HSE06 run on diamond cubic Si [Fd-3m], C on Si's site next to interstitial Cr, charge 0, spin 2, about Cs symmetry, nucleus: Si with 4 Si at 2.35 to 2.38 Å, 5.02 Å from the atom with the most spin, mean of 2 alike finished: atomic spin population (Voronoi partitioning) = 0.012 electrons, atomic s spin population ρs (PAW sphere) = 0.002 electrons, l = 1 component of the spin population in the atom's PAW sphere = 0.002 electrons, Nd↑ − Nd↓ in the atom's PAW sphere = 0.001 electrons